{"compound": "tetragonal PrRe2Al2C", "space_group": "P4/mmm, #123", "system": "gap: HSE06, wavelength: 300, period: 100, width: 30, height: 150", "method": "r²SCAN, with independent particles", "refractive index n of the film at 300 nm": 2.22, "imaginary part of the film's refractive index at 300 nm": 2.14}